Relaxed structures from a DFT study of Fe on Ga's site next to Zn on Ga's site in GaN (P63mc)

They can include metastable forms and reference structures, such as a clean host or a free molecule. Learned potentials proposed many of the starting structures, and made any amorphous part.

A periodic cell (FeGa148N150Zn, charge -1, net moment 5 μB), relaxed in DD-r2SCAN (18.4% exact exchange):
300
Lattice="15.8551 0 0 -7.9275 13.7309 0 0 0 15.4707" pbc="T T T"
Ga -0.001 1.831 -0.001
Ga 3.17 1.831 0
Ga 6.342 1.831 -0.001
Ga 9.513 1.83 0
Ga 12.683 1.83 -0.001
Ga -1.586 4.577 -0.001
Ga 7.927 4.577 -0.001
Ga 11.098 4.577 0
Ga -3.171 7.323 0
Ga 9.512 7.323 -0.001
Ga -4.757 10.069 -0.001
Ga -6.343 12.815 0
Ga -3.171 12.815 0
N 0 1.831 1.943
N 3.171 1.83 1.944
N 6.341 1.831 1.943
N 9.513 1.831 1.944
N 12.684 1.831 1.943
N -1.586 4.576 1.943
N 1.585 4.575 1.941
N 4.756 4.574 1.941
N 7.927 4.577 1.943
N 11.098 4.577 1.944
N -3.171 7.323 1.944
N -0.002 7.32 1.938
N 3.171 7.32 1.934
N 6.343 7.322 1.939
N 9.513 7.323 1.943
N -4.757 10.07 1.943
N -1.589 10.071 1.94
N 1.586 10.069 1.94
N 4.759 10.07 1.934
N 7.929 10.07 1.941
N -6.342 12.816 1.944
N -3.172 12.816 1.945
N -0.003 12.817 1.94
N 3.172 12.818 1.938
N 6.344 12.817 1.941
Ga 1.585 0.915 2.579
Ga 4.756 0.915 2.579
Ga 7.927 0.914 2.58
Ga 11.099 0.913 2.58
Ga 14.269 0.914 2.579
Ga 0 3.662 2.579
Ga 3.171 3.663 2.58
Ga 6.341 3.662 2.579
Ga 9.512 3.661 2.579
Ga 12.684 3.661 2.579
Ga -1.584 6.408 2.58
Ga 1.586 6.409 2.576
Ga 4.756 6.408 2.576
Ga 7.925 6.409 2.579
Ga 11.098 6.408 2.579
Ga -3.171 9.155 2.58
Ga -0.002 9.152 2.575
Ga 3.176 9.151 2.58
Ga 6.341 9.154 2.576
Ga 9.512 9.154 2.579
Ga -4.757 11.9 2.579
Ga -1.585 11.899 2.58
Ga 1.586 11.902 2.574
Ga 4.756 11.899 2.576
Ga 7.926 11.899 2.58
N 1.585 0.915 4.523
N 4.755 0.916 4.523
N 7.924 0.921 4.522
N 11.101 0.921 4.522
N 14.27 0.917 4.522
N -0.001 3.66 4.522
N 3.171 3.661 4.523
N 6.343 3.66 4.521
N 9.513 3.662 4.523
N 12.683 3.662 4.523
N -1.59 6.402 4.522
N 1.581 6.404 4.512
N 4.765 6.399 4.511
N 7.929 6.406 4.522
N 11.098 6.407 4.523
N -0.027 9.139 4.508
N 3.198 9.138 4.509
N -3.178 9.154 4.522
N 6.353 9.151 4.511
N 9.514 9.153 4.521
N -4.757 11.9 4.523
N -1.586 11.9 4.523
N 1.585 11.93 4.508
N 4.757 11.905 4.512
N 7.927 11.9 4.523
Ga -0.001 1.831 5.158
Ga 3.17 1.832 5.158
Ga 6.341 1.833 5.159
Ga 9.513 1.83 5.157
Ga 12.685 1.831 5.158
Ga -1.586 4.576 5.158
Ga 1.585 4.581 5.16
Ga 4.757 4.579 5.16
Ga 7.926 4.578 5.157
Ga 11.098 4.577 5.157
Ga -3.17 7.323 5.157
Ga 0.001 7.32 5.158
Ga 3.175 7.316 5.17
Ga 6.338 7.325 5.156
Ga 9.512 7.323 5.157
Ga -4.759 10.069 5.159
Ga -1.588 10.066 5.161
Fe 1.588 10.068 5.166
Ga 4.764 10.068 5.17
Ga 7.926 10.067 5.16
Ga -6.344 12.815 5.158
Ga -3.171 12.815 5.158
Ga 0.001 12.818 5.161
Ga 3.174 12.816 5.158
Ga 6.338 12.813 5.16
N -0.001 1.831 7.102
N 3.17 1.829 7.102
N 6.341 1.832 7.102
N 9.513 1.833 7.102
N 12.683 1.834 7.103
N -1.589 4.576 7.103
N 1.576 4.564 7.102
N 4.764 4.564 7.102
N 7.929 4.576 7.102
N 11.098 4.577 7.102
N 3.17 7.249 7.075
N -3.173 7.321 7.102
N -0.004 7.32 7.101
N 6.344 7.322 7.099
N 9.514 7.322 7.102
N -4.758 10.069 7.102
N -1.604 10.068 7.103
N 1.516 10.109 7.081
N 4.82 10.106 7.075
N 7.943 10.069 7.102
N -6.342 12.816 7.102
N -3.173 12.816 7.102
N -0.009 12.831 7.103
N 3.171 12.82 7.101
N 6.348 12.83 7.102
Ga 1.584 0.916 7.734
Ga 4.756 0.916 7.734
Ga 7.926 0.918 7.736
Ga 11.098 0.911 7.734
Ga 14.27 0.917 7.735
Ga -0.001 3.66 7.735
Ga 3.17 3.666 7.731
Ga 6.342 3.661 7.736
Ga 9.513 3.662 7.735
Ga 12.683 3.662 7.736
Ga -1.582 6.409 7.734
Ga 1.598 6.412 7.727
Ga 4.743 6.412 7.727
Ga 7.922 6.411 7.733
Ga 11.098 6.407 7.735
Ga -3.175 9.153 7.736
Ga 0.004 9.16 7.73
Zn 3.174 9.152 7.734
Ga 6.331 9.163 7.727
Ga 9.513 9.154 7.736
Ga -4.758 11.9 7.734
Ga -1.583 11.898 7.732
Ga 1.582 11.893 7.73
Ga 4.759 11.886 7.727
Ga 7.923 11.898 7.731
N 1.585 0.915 9.68
N 4.756 0.916 9.68
N 7.926 0.918 9.682
N 11.098 0.917 9.681
N 14.269 0.917 9.682
N -0.002 3.66 9.682
N 3.17 3.661 9.679
N 6.343 3.661 9.682
N 9.513 3.662 9.681
N 12.683 3.662 9.681
N -1.588 6.407 9.681
N 1.583 6.405 9.68
N 4.757 6.405 9.68
N 7.927 6.407 9.68
N 11.098 6.407 9.681
N -3.175 9.153 9.682
N -0.007 9.154 9.682
N 6.344 9.155 9.68
N 9.514 9.153 9.682
N -4.757 11.9 9.68
N -1.587 11.901 9.68
N 1.582 11.906 9.682
N 4.758 11.903 9.68
N 7.928 11.901 9.679
N 3.169 9.155 9.755
Ga -0.001 1.831 10.313
Ga 3.17 1.833 10.311
Ga 6.341 1.832 10.313
Ga 9.513 1.83 10.312
Ga 12.683 1.83 10.312
Ga -1.586 4.578 10.312
Ga 1.585 4.581 10.309
Ga 4.755 4.582 10.309
Ga 7.926 4.578 10.312
Ga 11.098 4.577 10.313
Ga -3.171 7.323 10.312
Ga 0.004 7.325 10.308
Ga 3.17 7.337 10.307
Ga 6.336 7.326 10.306
Ga 9.511 7.323 10.312
Ga -4.758 10.069 10.313
Ga -1.584 10.068 10.311
Ga 1.595 10.063 10.305
Ga 4.743 10.063 10.307
Ga 7.922 10.068 10.309
Ga -6.344 12.815 10.311
Ga -3.171 12.815 10.311
Ga 0.002 12.814 10.311
Ga 3.171 12.81 10.308
Ga 6.338 12.813 10.309
N 0 1.831 12.259
N 3.17 1.83 12.258
N 6.341 1.831 12.259
N 9.512 1.832 12.259
N 12.684 1.832 12.258
N -1.587 4.576 12.258
N 1.584 4.574 12.257
N 4.757 4.574 12.257
N 7.928 4.577 12.258
N 11.098 4.577 12.259
N -3.173 7.323 12.259
N -0.002 7.323 12.258
N 3.17 7.313 12.267
N 6.342 7.323 12.257
N 9.513 7.323 12.258
N -4.757 10.07 12.259
N -1.59 10.07 12.259
N 1.576 10.075 12.266
N 4.764 10.074 12.267
N 7.93 10.07 12.257
N -6.342 12.816 12.258
N -3.173 12.816 12.258
N -0.003 12.818 12.259
N 3.17 12.817 12.258
N 6.343 12.818 12.257
Ga 1.585 0.915 12.891
Ga 4.755 0.915 12.891
Ga 7.927 0.915 12.89
Ga 11.098 0.914 12.889
Ga 14.269 0.915 12.89
Ga 0 3.662 12.89
Ga 3.17 3.662 12.889
Ga 6.341 3.662 12.89
Ga 9.512 3.662 12.891
Ga 12.684 3.661 12.891
Ga -1.585 6.409 12.889
Ga 1.586 6.407 12.889
Ga 4.755 6.408 12.889
Ga 7.925 6.409 12.889
Ga 11.098 6.408 12.891
Ga -3.172 9.154 12.89
Ga 0 9.155 12.89
Ga 3.17 9.154 12.874
Ga 6.341 9.155 12.889
Ga 9.512 9.154 12.89
Ga -4.757 11.9 12.891
Ga -1.586 11.9 12.889
Ga 1.584 11.899 12.89
Ga 4.757 11.899 12.889
Ga 7.926 11.9 12.889
N 1.585 0.915 14.836
N 4.756 0.915 14.836
N 7.927 0.916 14.836
N 11.098 0.917 14.835
N 14.269 0.916 14.836
N -0.001 3.661 14.836
N 3.17 3.66 14.835
N 6.342 3.661 14.836
N 9.513 3.662 14.837
N 12.683 3.662 14.837
N -1.588 6.407 14.835
N 1.583 6.405 14.835
N 4.758 6.406 14.835
N 7.929 6.407 14.835
N 11.098 6.407 14.837
N -3.173 9.153 14.836
N -0.003 9.153 14.836
N 3.17 9.154 14.828
N 6.344 9.153 14.835
N 9.513 9.154 14.836
N -4.757 11.9 14.836
N -1.587 11.901 14.835
N 1.584 11.902 14.836
N 4.757 11.903 14.835
N 7.928 11.901 14.835
Ga 1.585 4.577 15.469
Ga 4.756 4.577 15.469
Ga -0.001 7.322 15.467
Ga 3.171 7.325 15.463
Ga 6.342 7.323 15.468
Ga -1.586 10.069 15.469
Ga 1.587 10.068 15.466
Ga 4.755 10.068 15.463
Ga 7.927 10.069 15.469
Ga -0.001 12.815 15.469
Ga 3.171 12.816 15.467
Ga 6.341 12.815 15.469

A periodic cell (FeGa148N150Zn, net moment 4 μB), relaxed in r2SCAN:
300
Lattice="15.919 0 0 -7.9595 13.7863 0 0 0 15.5531" pbc="T T T"
Ga 0 1.836 0
Ga 3.183 1.838 0.001
Ga 6.366 1.84 0
Ga 9.551 1.839 0
Ga 12.735 1.836 0
Ga -1.593 4.592 -0.001
Ga 1.591 4.594 0
Ga 4.775 4.596 0
Ga 7.959 4.597 0
Ga 11.143 4.595 0
Ga 3.184 7.352 0
Ga 6.368 7.354 0.001
Ga -4.776 10.112 0
Ga 4.776 10.11 0.001
Ga 7.96 10.111 -0.001
Ga 3.184 12.867 0
Ga 6.368 12.866 0.001
N -3.182 7.348 1.946
N 9.553 7.349 1.946
N -1.589 10.118 1.936
N 7.96 10.111 1.948
N -6.37 12.868 1.945
N -3.181 12.872 1.945
N -0.001 1.837 1.953
N 3.183 1.839 1.954
N 6.368 1.841 1.953
N 9.551 1.839 1.954
N 12.734 1.835 1.954
N -1.593 4.591 1.952
N 1.59 4.596 1.954
N 4.775 4.598 1.954
N 7.959 4.597 1.953
N 11.144 4.594 1.954
N -0.004 7.35 1.953
N 3.182 7.353 1.955
N 6.368 7.354 1.954
N -4.77 10.11 1.956
N 1.586 10.109 1.958
N 4.772 10.109 1.956
N 0 12.87 1.954
N 3.181 12.865 1.954
N 6.366 12.865 1.954
Ga 1.592 0.916 2.594
Ga 4.776 0.921 2.594
Ga 7.957 0.923 2.592
Ga 11.142 0.919 2.592
Ga 14.327 0.916 2.593
Ga 0 3.672 2.592
Ga 3.184 3.676 2.592
Ga 6.368 3.679 2.593
Ga 9.55 3.678 2.591
Ga 12.734 3.673 2.592
Ga -1.595 6.426 2.589
Ga 1.591 6.432 2.59
Ga 4.777 6.435 2.592
Ga 7.963 6.436 2.593
Ga 11.142 6.435 2.588
Ga -3.176 9.19 2.564
Ga -0.011 9.19 2.566
Ga 3.181 9.19 2.59
Ga 6.371 9.193 2.593
Ga 9.553 9.189 2.6
Ga 4.776 11.948 2.593
Ga 7.963 11.947 2.592
Ga -4.775 11.956 2.605
Ga -1.597 11.955 2.584
Ga 1.589 11.951 2.591
N 1.586 0.93 4.546
N 4.783 0.937 4.546
N 7.959 0.923 4.546
N 11.14 0.917 4.545
N 14.325 0.916 4.546
N 0 3.674 4.545
N 3.183 3.683 4.545
N 6.368 3.683 4.546
N 9.552 3.678 4.546
N 12.733 3.67 4.546
N -1.588 6.412 4.544
N 1.587 6.438 4.545
N 4.772 6.439 4.546
N 7.958 6.428 4.546
N 11.15 6.437 4.544
N -3.068 9.156 4.52
N -0.043 9.185 4.541
N 3.161 9.193 4.547
N 6.36 9.194 4.547
N 9.527 9.16 4.524
N -1.597 11.945 4.546
N 4.771 11.948 4.546
N 7.962 11.948 4.545
N -4.768 12.013 4.521
N 1.582 11.95 4.546
Ga -0.001 1.835 5.185
Ga 3.181 1.84 5.182
Ga 6.367 1.848 5.187
Ga 9.552 1.841 5.186
Ga 12.734 1.833 5.185
Ga -1.592 4.579 5.187
Ga 1.589 4.592 5.185
Ga 4.776 4.599 5.185
Ga 7.959 4.598 5.186
Ga 11.145 4.595 5.185
Ga -3.172 7.329 5.195
Ga -0.012 7.329 5.191
Ga 3.181 7.352 5.187
Ga 6.371 7.355 5.183
Ga 9.552 7.362 5.185
Zn -4.773 10.137 5.206
Fe -1.608 10.099 5.171
Ga 1.581 10.126 5.195
Ga 4.772 10.113 5.186
Ga 7.979 10.107 5.182
Ga -6.354 12.867 5.18
Ga -3.204 12.88 5.187
Ga -0.003 12.877 5.191
Ga 3.183 12.869 5.186
Ga 6.372 12.863 5.184
N -0.002 1.838 7.139
N 3.182 1.842 7.137
N 6.368 1.843 7.14
N 9.551 1.839 7.138
N 12.734 1.835 7.138
N -1.593 4.592 7.14
N 1.589 4.597 7.138
N 4.774 4.598 7.138
N 7.959 4.597 7.139
N 11.144 4.595 7.138
N -3.18 7.35 7.14
N -0.003 7.351 7.138
N 3.181 7.354 7.138
N 6.367 7.354 7.137
N 9.552 7.352 7.139
N -1.593 10.116 7.121
N 1.584 10.11 7.138
N 4.771 10.109 7.137
N 7.961 10.109 7.137
N -6.366 12.869 7.138
N -3.185 12.875 7.14
N -0.002 12.871 7.139
N 3.18 12.865 7.138
N 6.367 12.865 7.138
N -4.769 10.11 7.206
Ga 1.592 0.916 7.775
Ga 4.774 0.923 7.777
Ga 7.957 0.925 7.779
Ga 11.142 0.919 7.778
Ga 14.327 0.916 7.777
Ga 0 3.673 7.779
Ga 3.183 3.677 7.776
Ga 6.367 3.68 7.778
Ga 9.551 3.678 7.777
Ga 12.734 3.673 7.778
Ga -1.595 6.428 7.783
Ga 1.592 6.432 7.779
Ga 4.777 6.436 7.777
Ga 7.962 6.437 7.776
Ga 11.14 6.435 7.778
Ga -3.2 9.191 7.785
Ga -0.004 9.186 7.78
Ga 3.183 9.19 7.778
Ga 6.372 9.193 7.774
Ga 9.564 9.196 7.778
Ga -4.776 11.939 7.78
Ga 4.776 11.948 7.777
Ga 7.965 11.946 7.773
Ga -1.6 11.958 7.775
Ga 1.588 11.951 7.781
N 1.591 0.921 9.73
N 4.776 0.923 9.731
N 7.959 0.921 9.731
N 11.142 0.918 9.731
N 14.326 0.918 9.73
N 0 3.676 9.731
N 3.183 3.679 9.73
N 6.367 3.679 9.731
N 9.551 3.677 9.73
N 12.734 3.675 9.731
N -1.591 6.43 9.733
N 1.591 6.434 9.731
N 4.774 6.435 9.73
N 7.958 6.433 9.731
N 11.143 6.433 9.732
N -3.176 9.185 9.742
N -0.001 9.19 9.729
N 3.181 9.192 9.73
N 6.365 9.192 9.729
N 9.545 9.187 9.74
N -1.593 11.949 9.729
N 1.59 11.948 9.731
N 4.774 11.948 9.73
N 7.959 11.948 9.73
N -4.776 11.957 9.741
Ga 0 1.837 10.369
Ga 3.182 1.839 10.368
Ga 6.366 1.841 10.369
Ga 9.551 1.839 10.37
Ga 12.735 1.837 10.369
Ga -1.593 4.592 10.37
Ga 1.591 4.595 10.37
Ga 4.775 4.597 10.369
Ga 7.959 4.597 10.369
Ga 11.143 4.595 10.369
Ga -3.184 7.35 10.373
Ga -0.001 7.351 10.37
Ga 3.183 7.353 10.37
Ga 6.368 7.354 10.368
Ga 9.55 7.354 10.371
Ga -4.777 10.112 10.36
Ga -1.593 10.111 10.371
Ga 1.591 10.111 10.37
Ga 4.776 10.11 10.368
Ga 7.959 10.11 10.369
Ga -6.368 12.869 10.37
Ga -3.187 12.871 10.37
Ga -0.002 12.869 10.369
Ga 3.184 12.867 10.37
Ga 6.368 12.866 10.368
N -0.001 1.838 12.322
N 3.183 1.84 12.321
N 6.367 1.84 12.322
N 9.551 1.839 12.323
N 12.734 1.837 12.323
N -1.593 4.594 12.323
N 1.591 4.596 12.323
N 4.775 4.597 12.323
N 7.959 4.596 12.322
N 11.143 4.594 12.322
N -3.184 7.35 12.325
N -0.001 7.352 12.323
N 3.183 7.353 12.323
N 6.366 7.353 12.322
N 9.551 7.351 12.325
N -4.776 10.11 12.319
N -1.591 10.112 12.324
N 1.591 10.11 12.322
N 4.774 10.11 12.322
N 7.957 10.11 12.324
N -6.37 12.869 12.324
N -3.183 12.87 12.323
N 0.001 12.869 12.321
N 3.183 12.867 12.323
N 6.366 12.867 12.321
Ga 1.591 0.919 12.961
Ga 4.775 0.922 12.96
Ga 7.959 0.921 12.961
Ga 11.142 0.919 12.961
Ga 14.327 0.918 12.961
Ga 0 3.675 12.961
Ga 3.183 3.677 12.961
Ga 6.367 3.678 12.961
Ga 9.55 3.677 12.961
Ga 12.734 3.675 12.961
Ga -1.593 6.431 12.96
Ga 1.592 6.433 12.961
Ga 4.776 6.435 12.961
Ga 7.959 6.434 12.961
Ga 11.142 6.432 12.96
Ga -3.187 9.191 12.956
Ga 0 9.191 12.959
Ga 3.184 9.191 12.961
Ga 6.367 9.191 12.961
Ga 9.552 9.192 12.958
Ga -4.777 11.948 12.957
Ga 1.591 11.949 12.961
Ga 4.776 11.948 12.961
Ga 7.958 11.948 12.96
Ga -1.593 11.952 12.958
N 1.592 0.921 14.913
N 4.775 0.922 14.913
N 7.959 0.921 14.914
N 11.142 0.918 14.915
N 14.326 0.918 14.914
N 0 3.675 14.914
N 3.183 3.677 14.915
N 6.367 3.678 14.914
N 9.551 3.677 14.915
N 12.734 3.675 14.914
N -1.591 6.431 14.913
N 1.591 6.433 14.915
N 4.775 6.435 14.915
N 7.958 6.434 14.913
N 11.143 6.431 14.912
N -3.185 9.19 14.911
N 0.001 9.189 14.913
N 3.182 9.192 14.916
N 6.366 9.191 14.914
N 9.552 9.192 14.912
N -4.776 11.949 14.911
N 1.59 11.948 14.916
N 4.774 11.948 14.915
N 7.958 11.948 14.912
N -1.591 11.952 14.909
Ga -0.002 7.35 15.549
Ga -3.185 7.35 15.545
Ga -1.593 10.114 15.536
Ga -3.186 12.87 15.549
Ga 9.551 7.353 15.55
Ga 1.591 10.11 15.55
Ga -6.369 12.867 15.551
Ga -0.002 12.87 15.551

A periodic cell (FeGa148N150Zn, charge -1, net moment 5 μB), relaxed in r2SCAN:
300
Lattice="15.919 0 0 -7.9595 13.7863 0 0 0 15.5531" pbc="T T T"
Ga -0.001 1.838 0
Ga 3.183 1.839 0.001
Ga 6.367 1.838 0
Ga 9.551 1.838 0.001
Ga 12.734 1.838 0
Ga -1.592 4.596 0
Ga 1.592 4.596 -0.001
Ga 4.775 4.596 -0.001
Ga 7.959 4.596 0
Ga 11.143 4.595 0.001
Ga -3.184 7.353 0.001
Ga 6.367 7.353 -0.002
Ga 9.55 7.353 0
Ga -4.776 10.11 0
Ga -1.592 10.11 -0.001
Ga 7.959 10.11 -0.001
Ga -6.369 12.867 0.001
Ga -3.184 12.867 0.001
Ga 0 12.867 -0.001
Ga 6.367 12.867 -0.001
N -0.002 7.35 1.948
N 3.184 7.35 1.945
N 6.369 7.352 1.949
N 1.592 10.109 1.949
N 4.777 10.111 1.945
N 3.185 12.869 1.948
N 0 1.838 1.953
N 3.183 1.838 1.954
N 6.367 1.838 1.953
N 9.551 1.838 1.953
N 12.735 1.838 1.953
N -1.593 4.595 1.953
N 1.592 4.593 1.951
N 4.775 4.593 1.95
N 7.959 4.595 1.953
N 11.143 4.595 1.954
N -3.184 7.353 1.953
N 9.551 7.352 1.953
N -4.776 10.11 1.953
N -1.595 10.112 1.95
N 7.961 10.111 1.95
N -6.368 12.867 1.954
N -3.185 12.867 1.954
N -0.003 12.868 1.95
N 6.369 12.868 1.951
Ga 1.591 0.919 2.594
Ga 4.775 0.919 2.594
Ga 7.959 0.918 2.595
Ga 11.143 0.917 2.595
Ga 14.327 0.918 2.594
Ga 0 3.677 2.594
Ga 3.184 3.678 2.594
Ga 6.366 3.677 2.594
Ga 9.55 3.676 2.594
Ga 12.735 3.676 2.594
Ga -1.59 6.434 2.595
Ga 1.593 6.435 2.591
Ga 4.775 6.434 2.591
Ga 7.957 6.434 2.594
Ga 11.143 6.434 2.594
Ga -3.183 9.192 2.595
Ga 0 9.189 2.591
Ga 3.188 9.188 2.597
Ga 6.366 9.191 2.591
Ga 9.55 9.191 2.594
Ga -4.776 11.948 2.594
Ga -1.591 11.947 2.595
Ga 1.593 11.949 2.591
Ga 4.775 11.946 2.591
Ga 7.958 11.947 2.594
N 1.591 0.919 4.546
N 4.775 0.919 4.546
N 7.956 0.924 4.546
N 11.146 0.924 4.546
N 14.328 0.92 4.545
N -0.001 3.675 4.545
N 3.183 3.676 4.546
N 6.368 3.675 4.545
N 9.551 3.676 4.546
N 12.735 3.676 4.546
N -1.596 6.428 4.546
N 1.588 6.431 4.535
N 4.783 6.426 4.535
N 7.961 6.432 4.545
N 11.143 6.433 4.546
N -3.19 9.191 4.546
N -0.024 9.177 4.532
N 3.208 9.176 4.534
N 6.378 9.188 4.535
N 9.552 9.19 4.545
N -4.777 11.948 4.546
N -1.593 11.948 4.546
N 7.959 11.948 4.546
N 1.591 11.975 4.532
N 4.776 11.953 4.535
Ga -0.001 1.838 5.186
Ga 3.183 1.84 5.186
Ga 6.367 1.84 5.187
Ga 9.551 1.837 5.186
Ga 12.736 1.838 5.186
Ga -1.592 4.594 5.186
Ga 1.591 4.6 5.188
Ga 4.776 4.598 5.189
Ga 7.958 4.596 5.186
Ga 11.143 4.595 5.185
Ga 3.187 7.348 5.2
Ga -3.183 7.353 5.186
Ga 0.003 7.351 5.187
Ga 6.363 7.355 5.185
Ga 9.55 7.353 5.186
Ga -4.778 10.109 5.187
Ga -1.592 10.107 5.19
Fe 1.593 10.109 5.197
Ga 4.781 10.109 5.2
Ga 7.957 10.107 5.189
Ga -6.37 12.867 5.186
Ga -3.183 12.867 5.187
Ga 0.002 12.868 5.19
Ga 3.186 12.865 5.187
Ga 6.363 12.865 5.188
N -0.001 1.838 7.139
N 3.183 1.837 7.139
N 6.367 1.839 7.139
N 9.551 1.84 7.139
N 12.735 1.841 7.139
N -1.595 4.594 7.139
N 1.583 4.583 7.138
N 4.783 4.583 7.139
N 7.961 4.595 7.139
N 11.143 4.595 7.138
N 3.183 7.284 7.113
N -3.186 7.351 7.139
N -0.004 7.35 7.138
N 6.369 7.352 7.136
N 9.552 7.351 7.139
N -4.777 10.11 7.139
N -1.608 10.109 7.14
N 1.527 10.147 7.115
N 4.835 10.145 7.113
N 7.974 10.109 7.139
N -6.367 12.868 7.139
N -3.186 12.868 7.139
N -0.008 12.881 7.14
N 3.184 12.871 7.138
N 6.373 12.881 7.138
Ga 1.591 0.919 7.776
Ga 4.775 0.92 7.776
Ga 7.958 0.921 7.778
Ga 11.143 0.914 7.776
Ga 14.327 0.92 7.777
Ga -0.001 3.675 7.777
Ga 3.183 3.681 7.773
Ga 6.367 3.676 7.777
Ga 9.551 3.677 7.777
Ga 12.734 3.676 7.777
Ga -1.588 6.436 7.776
Ga 1.606 6.439 7.769
Ga 4.761 6.439 7.769
Ga 7.953 6.437 7.775
Ga 11.142 6.433 7.777
Ga -3.187 9.19 7.778
Ga 0.005 9.197 7.771
Zn 3.186 9.189 7.776
Ga 6.355 9.2 7.769
Ga 9.551 9.191 7.777
Ga -4.777 11.948 7.776
Ga -1.589 11.946 7.774
Ga 1.589 11.94 7.771
Ga 4.778 11.933 7.769
Ga 7.955 11.946 7.773
N 1.591 0.919 9.731
N 4.775 0.919 9.731
N 7.958 0.922 9.732
N 11.143 0.921 9.731
N 14.327 0.921 9.732
N -0.002 3.675 9.732
N 3.183 3.676 9.729
N 6.368 3.676 9.732
N 9.551 3.677 9.731
N 12.734 3.677 9.732
N -1.594 6.433 9.731
N 1.59 6.431 9.73
N 4.776 6.431 9.73
N 7.959 6.433 9.73
N 11.142 6.433 9.731
N -3.187 9.19 9.732
N -0.006 9.191 9.732
N 6.369 9.192 9.73
N 9.552 9.19 9.732
N -4.777 11.948 9.731
N -1.594 11.949 9.73
N 7.96 11.949 9.729
N 1.589 11.953 9.732
N 4.777 11.951 9.73
N 3.182 9.192 9.801
Ga -0.001 1.838 10.369
Ga 3.183 1.84 10.367
Ga 6.367 1.839 10.369
Ga 9.551 1.837 10.368
Ga 12.734 1.837 10.368
Ga -1.592 4.596 10.368
Ga 1.592 4.6 10.365
Ga 4.774 4.601 10.365
Ga 7.958 4.597 10.367
Ga 11.142 4.596 10.369
Ga -3.184 7.353 10.368
Ga 0.004 7.355 10.363
Ga 3.183 7.368 10.363
Ga 6.361 7.356 10.362
Ga 9.549 7.353 10.367
Ga -4.777 10.11 10.369
Ga -1.59 10.108 10.366
Ga 1.602 10.104 10.361
Ga 4.762 10.103 10.363
Ga 7.954 10.108 10.365
Ga -6.37 12.866 10.367
Ga -3.184 12.867 10.367
Ga 0.002 12.866 10.366
Ga 3.184 12.862 10.363
Ga 6.363 12.864 10.365
N 0 1.838 12.323
N 3.183 1.838 12.322
N 6.366 1.838 12.323
N 9.551 1.839 12.323
N 12.735 1.839 12.323
N -1.593 4.595 12.323
N 1.59 4.593 12.321
N 4.776 4.593 12.321
N 7.959 4.595 12.322
N 11.143 4.595 12.323
N 3.183 7.344 12.331
N -3.185 7.352 12.323
N -0.001 7.352 12.322
N 6.368 7.352 12.321
N 9.551 7.352 12.322
N -4.777 10.11 12.323
N -1.596 10.111 12.322
N 1.583 10.115 12.33
N 4.783 10.115 12.331
N 7.961 10.11 12.321
N -6.368 12.868 12.322
N -3.185 12.868 12.322
N -0.003 12.87 12.322
N 3.183 12.868 12.322
N 6.369 12.869 12.321
Ga 3.183 9.191 12.944
Ga 1.591 0.919 12.96
Ga 4.775 0.919 12.96
Ga 7.959 0.919 12.96
Ga 11.143 0.917 12.959
Ga 14.327 0.918 12.96
Ga 0 3.677 12.96
Ga 3.183 3.677 12.958
Ga 6.366 3.677 12.959
Ga 9.55 3.676 12.961
Ga 12.735 3.676 12.961
Ga -1.591 6.435 12.959
Ga 1.593 6.433 12.959
Ga 4.774 6.434 12.959
Ga 7.957 6.435 12.959
Ga 11.143 6.434 12.961
Ga -3.184 9.191 12.96
Ga 0 9.192 12.959
Ga 6.366 9.192 12.959
Ga 9.55 9.191 12.959
Ga -4.777 11.948 12.96
Ga -1.592 11.948 12.959
Ga 1.59 11.947 12.959
Ga 4.776 11.947 12.959
Ga 7.958 11.948 12.958
N 1.592 0.919 14.914
N 4.775 0.919 14.914
N 7.959 0.92 14.914
N 11.143 0.921 14.913
N 14.327 0.92 14.914
N -0.001 3.676 14.914
N 3.183 3.675 14.913
N 6.368 3.676 14.914
N 9.551 3.676 14.915
N 12.734 3.676 14.915
N -1.594 6.433 14.913
N 1.589 6.432 14.913
N 4.777 6.432 14.913
N 7.96 6.433 14.913
N 11.143 6.433 14.915
N -3.185 9.19 14.914
N -0.003 9.19 14.914
N 3.183 9.191 14.907
N 6.37 9.19 14.913
N 9.552 9.191 14.914
N -4.776 11.948 14.914
N -1.593 11.949 14.913
N 7.96 11.949 14.913
N 1.591 11.95 14.914
N 4.776 11.951 14.913
Ga 3.183 7.354 15.547
Ga 1.594 10.109 15.55
Ga 4.774 10.109 15.547
Ga 0 7.352 15.551
Ga 3.184 12.867 15.551
